DFT results

Within PBE, BaGa2H2 (P-3m1) is found to have a density of states within about 0.2 eV of the Fermi level of 0.060 states/eV per atom.